Calculated properties

| crystal | space group | theory | conduction-band effective mass [m_0] |
|---|---|---|---|
| ordered CuGa₀.₅In₀.₅O₂ | P3̄m1, no. 164 | LDA | 0.45 |